α-cristobalite SiO₂(101) with a single-silanol density of 4.9 nm⁻², band of the antisymmetric deformation of CH3 bonded to N (4 modes per cell) at the reacting site after the step O-HfCl3* + Me2NNH2 → O-HfCl2(NHNMe2)* + HCl (earlier: HfCl4 binds at O-H and loses Cl as HCl), 1.6 nm² cell; rev-vdW-DF2 (remark: such values missed their lab check in r2SCAN+rVV10; the product may have lower forms); intensity-weighted ⟨ν̃_harm⟩: 1442 cm-1